rhombohedral KRhF₆ (11-20) in R-3, rhombohedral, thickness t = 11.2 Å by HSE12s -> computed bandgap 2.18 eV
monoclinic MgPd₄Sb in C2/m, monoclinic, neutral Pd vacancy (VPd) (next to 3 Mg, 7 Pd and 2 Sb), supercell of 36 atoms by optB88-vdW -> mean density of states in a window of roughly ±0.4 eV centred on E_F 0.381 states/eV per atom